First-principles data

amorphous oxide with a metal composition of In:Ga:Zn = 3:2:1, O atom (bonded to 3 In; 3.19 Å from the defect) at an O vacancy holding one H (charge -1; as H on metal; the missing O was bonded to 1 In, 1 Ga and 2 Zn; nearest metals Ga at 1.8 Å, Zn at 2.1 Å, In at 2.4 Å, Zn at 2.7 Å and Ga at 3.2 Å); LAK on r²SCAN geometries (remark: such values missed their lab check; a learned potential made the glass; it may ionize in a larger cell; metals trap two of the electrons, and in HSE06 such forms are almost never as stable as charge +1); quadrupole coupling C_Q of ¹⁷O 5.08 MHz
In-Zn-O in the amorphous phase (In:Zn at. ratio 2:1), O atom (bonded to 2 In and 2 Zn; 3.70 Å from the defect) at interstitial H (charge +1; as a hydroxyl; nearest metals Zn at 2.4 Å, Zn at 2.5 Å, In at 2.6 Å, Zn at 2.6 Å and Zn at 3.0 Å); DFT (r2SCAN) (remark: such values missed their lab check; a learned potential made the glass); quadrupole coupling C_Q of ¹⁷O -2.80 MHz; field-gradient asymmetry η 0.55
amorphous oxide with a metal composition of In:Ga:Zn = 10:1:1, O atom (bonded to 3 In at 2.05 to 2.11 Å), defect-free, quenched sample 5; HSE06 on r²SCAN geometries (remark: such values missed their lab check; a learned potential made the glass); quadrupole coupling C_Q of ¹⁷O 4.92 MHz
amorphous oxide with a metal composition of In:Ga:Zn = 2:1:3, O atom (bonded to 2 Ga and 2 Zn at 1.84 to 2.14 Å), defect-free, quenched sample 7; HSE06 on r²SCAN geometries (remark: such values missed their lab check; a learned potential made the glass; the sign means little, as η is near 1); quadrupole coupling C_Q of ¹⁷O -2.74 MHz
amorphous Ga-Zn oxide (Ga:Zn = 1:2), O atom (bonded to 1 Ga and 2 Zn; 2.60 Å from the defect) at an O vacancy holding one H (charge -1; as H on metal; the missing O was bonded to 1 Ga and 3 Zn; nearest metals Zn at 1.8 Å, Zn at 1.9 Å, Ga at 2.3 Å, Zn at 2.4 Å and Zn at 3.3 Å); HSE06 on r²SCAN geometries (remark: such values missed their lab check; a learned potential made the glass; metals trap two of the electrons, and in HSE06 such forms are almost never as stable as charge +1; includes a lasting rearrangement of the glass); quadrupole coupling C_Q of ¹⁷O 5.08 MHz
amorphous Ga-Zn oxide (Ga:Zn = 5:1), O atom (bonded to 3 Ga and 1 Zn; 3.89 Å from the defect) at interstitial H (charge -1; as H on metal; nearest metals Ga at 1.5 Å, Ga at 2.7 Å, Ga at 2.8 Å, Ga at 3.2 Å and Zn at 3.4 Å); HSE06 on r²SCAN geometries (remark: such values missed their lab check; a learned potential made the glass; usually not the lowest form at this charge; the sign means little, as η is near 1); quadrupole coupling C_Q of ¹⁷O -2.52 MHz
amorphous Ga-Zn oxide (Ga:Zn = 2:1), O atom (bonded to 3 Ga; 2.67 Å from the defect) at interstitial H (charge -1; as a hydroxyl; nearest metals Ga at 2.2 Å, Ga at 2.2 Å, Zn at 2.4 Å, Ga at 2.9 Å and Ga at 3.1 Å); DFT (r2SCAN) (remark: such values missed their lab check; a learned potential made the glass; metals trap two of the electrons); quadrupole coupling C_Q of ¹⁷O 5.70 MHz; field-gradient asymmetry η 0.15
In-Ga-O in the amorphous phase (In:Ga at. ratio 1:2), O atom (bonded to 3 Ga; 2.69 Å from the defect) at an O vacancy holding one H (charge -1; as H on metal; the missing O was bonded to 3 Ga; nearest metals Ga at 1.6 Å, In at 2.2 Å, Ga at 2.3 Å, Ga at 2.9 Å and Ga at 3.4 Å); DFT (r2SCAN) (remark: such values missed their lab check; a learned potential made the glass; metals trap two of the electrons, and in HSE06 such forms are almost never as stable as charge +1); quadrupole coupling C_Q of ¹⁷O 5.22 MHz; field-gradient asymmetry η 0.55
amorphous oxide with a metal composition of In:Ga:Zn = 1:4:1, O atom (bonded to 1 In, 2 Ga and 1 Zn; 2.82 Å from the defect) at interstitial H (charge -1; as H on metal; nearest metals Ga at 1.6 Å, Ga at 2.1 Å, In at 3.1 Å, Ga at 3.3 Å and Ga at 3.4 Å); HSE06 on r²SCAN geometries (remark: such values missed their lab check; a learned potential made the glass; usually not the lowest form at this charge; includes a lasting rearrangement of the glass; the sign means little, as η is near 1); quadrupole coupling C_Q of ¹⁷O -1.19 MHz
In-Ga-O in the amorphous phase (In:Ga at. ratio 2:1), O atom (bonded to 2 In and 2 Ga; 2.57 Å from the defect) at an O vacancy holding one H (charge -1; as H on metal; the missing O was bonded to 2 In and 1 Ga; nearest metals Ga at 1.5 Å, In at 2.0 Å, In at 2.6 Å, In at 3.2 Å and Ga at 3.2 Å); LAK on r²SCAN geometries (remark: such values missed their lab check; a learned potential made the glass; it may ionize in a larger cell; metals trap two of the electrons, and in HSE06 such forms are almost never as stable as charge +1); quadrupole coupling C_Q of ¹⁷O 1.99 MHz
Ga-Zn-O in the amorphous phase (Ga:Zn at. ratio 1:1), O atom (bonded to 3 Ga and 1 Zn; to 3 Ga without the defect; 3.98 Å from the defect) at an O vacancy (charge +2; the missing O was bonded to 4 Zn; nearest metals Zn at 2.3 Å, Zn at 2.5 Å, Zn at 2.7 Å, Zn at 2.7 Å and Ga at 3.3 Å); LAK on r²SCAN geometries (remark: such values missed their lab check; a learned potential made the glass); quadrupole coupling C_Q of ¹⁷O 3.22 MHz
In-Ga-O in the amorphous phase (In:Ga at. ratio 1:5), O atom (bonded to 3 Ga; 2.36 Å from the defect) at an O vacancy (charge +2; the missing O was bonded to 1 In and 2 Ga; nearest metals In at 1.9 Å, Ga at 2.0 Å, Ga at 2.6 Å, Ga at 2.7 Å and In at 3.3 Å); DFT (r2SCAN) (remark: such values missed their lab check; a learned potential made the glass; includes a lasting rearrangement of the glass); quadrupole coupling C_Q of ¹⁷O 6.86 MHz; field-gradient asymmetry η 0.22
amorphous oxide with a metal composition of In:Ga:Zn = 2:1:1, O atom (bonded to 1 In and 2 Ga; 3.47 Å from the defect) at an O vacancy with one H 3.7 Å away (charge -1; as H on metal; the missing O was bonded to 1 In, 1 Ga and 1 Zn; the metals nearest to the vacant site are In at 2.2 Å, In at 2.6 Å, Ga at 3.3 Å, Zn at 3.6 Å and Ga at 3.8 Å); DFT (r2SCAN) (remark: such values missed their lab check; a learned potential made the glass; it may ionize in a larger cell; metals trap two of the electrons, and in HSE06 such forms are almost never as stable as charge +1; includes a lasting rearrangement of the glass); quadrupole coupling C_Q of ¹⁷O 5.95 MHz; field-gradient asymmetry η 0.59
amorphous In-Zn oxide (In:Zn = 5:1), O atom (bonded to 4 In; 2.74 Å from the defect) at an O vacancy holding two H (charge +2; as one H on metal and a hydroxyl; the missing O was bonded to 2 In and 1 Zn; nearest metals Zn at 1.8 Å, In at 2.2 Å, In at 2.5 Å, In at 3.4 Å and In at 3.4 Å); LAK on r²SCAN geometries (remark: such values missed their lab check; a learned potential made the glass); quadrupole coupling C_Q of ¹⁷O 3.21 MHz
amorphous oxide with a metal composition of In:Ga:Zn = 2:3:1, O atom (bonded to 3 In; 2.73 Å from the defect) at an O vacancy (charge +2; the missing O was bonded to 2 In, 1 Ga and 1 Zn; nearest metals In at 2.3 Å, Zn at 2.3 Å, In at 2.9 Å, Ga at 2.9 Å and Ga at 3.4 Å); DFT (r2SCAN) (remark: such values missed their lab check; a learned potential made the glass); quadrupole coupling C_Q of ¹⁷O 5.37 MHz; field-gradient asymmetry η 0.44
amorphous In-Ga-Zn oxide (In:Ga:Zn = 3:1:1), O atom (bonded to 3 In and 1 Zn; 3.91 Å from the defect) at an O vacancy holding one H (charge -1; as H on metal; the missing O was bonded to 2 In and 2 Zn; nearest metals Zn at 1.7 Å, In at 1.9 Å, Zn at 2.2 Å, In at 2.4 Å and Zn at 3.3 Å); HSE06 on r²SCAN geometries (remark: such values missed their lab check; a learned potential made the glass; it may ionize in a larger cell; metals trap two of the electrons, and in HSE06 such forms are almost never as stable as charge +1); quadrupole coupling C_Q of ¹⁷O -0.74 MHz
amorphous oxide with a metal composition of In:Ga:Zn = 1:1:2, O atom (bonded to 2 Ga and 1 Zn; 2.64 Å from the defect) at interstitial H (charge -1; as a hydroxyl; nearest metals Zn at 2.4 Å, Zn at 2.5 Å, Zn at 2.5 Å, Ga at 2.5 Å and Zn at 2.9 Å); LAK on r²SCAN geometries (remark: such values missed their lab check; a learned potential made the glass; it may ionize in a larger cell; metals trap two of the electrons, and in HSE06 such forms are almost never as stable as charge +1); quadrupole coupling C_Q of ¹⁷O 5.14 MHz
amorphous oxide with a metal composition of In:Ga:Zn = 1:1:4, O atom (bonded to 4 Zn; 3.12 Å from the defect) at interstitial H (charge -1; as a hydroxyl; nearest metals Zn at 2.5 Å, Zn at 2.7 Å, Zn at 2.8 Å, Zn at 2.8 Å and Ga at 3.0 Å); DFT (r2SCAN) (remark: such values missed their lab check; a learned potential made the glass; metals trap two of the electrons, and in HSE06 such forms are almost never as stable as charge +1); quadrupole coupling C_Q of ¹⁷O -2.24 MHz; field-gradient asymmetry η 0.32
a-InGaZnO4, O atom (bonded to 2 In, 1 Ga and 1 Zn; 3.65 Å from the defect) at an O vacancy with one H 2.3 Å away (charge -1; as H on metal; the missing O was bonded to 1 In and 2 Ga; the metals nearest to the vacant site are Ga at 1.5 Å, Zn at 1.6 Å, Zn at 2.3 Å, Ga at 2.5 Å and Ga at 3.0 Å); DFT (r2SCAN) (remark: such values missed their lab check; a learned potential made the glass; metals trap two of the electrons, and in HSE06 such forms are almost never as stable as charge +1); quadrupole coupling C_Q of ¹⁷O -1.19 MHz; field-gradient asymmetry η 0.51
In-Ga-O in the amorphous phase (In:Ga at. ratio 3:1), O atom (bonded to 3 In and 1 Ga at 1.86 to 2.27 Å), defect-free, quenched sample 6; HSE06 on r²SCAN geometries (remark: such values missed their lab check; a learned potential made the glass); quadrupole coupling C_Q of ¹⁷O -1.66 MHz
In-Zn-O in the amorphous phase (In:Zn at. ratio 1:2), O atom (bonded to 1 In and 3 Zn; 3.76 Å from the defect) (the lower in coupling of 2 such) at an O vacancy (charge 0; the missing O was bonded to 1 In and 3 Zn; nearest metals Zn at 1.7 Å, In at 2.4 Å, Zn at 2.4 Å, Zn at 2.7 Å and Zn at 3.0 Å); DFT (r2SCAN) (remark: such values missed their lab check; a learned potential made the glass); quadrupole coupling C_Q of ¹⁷O 2.60 MHz; field-gradient asymmetry η 0.03
In-Zn-O in the amorphous phase (In:Zn at. ratio 1:5), O atom (bonded to 4 Zn at 1.99 to 2.06 Å), defect-free, quenched sample 6; HSE06 on r²SCAN geometries (remark: such values missed their lab check; a learned potential made the glass); quadrupole coupling C_Q of ¹⁷O -3.34 MHz